Computed values

DFT (LDA) gives a 2D slab of WS₂ (bilayer, 180° twist, S on top of W) a binding energy of the two layers of 0.204 J/m².
DFT (PBEsol) gives Ni₂Pt₂GeSi₃ in Pm (2/2 SL) a density of 10.06 g/cm³, a mean distance to the nearest neighbour of 2.350 Å, a lattice constant a of 5.865 Å, a lattice constant b of 3.495 Å, a lattice constant c of 10.70 Å and a β of the conventional cell of 90.06 °.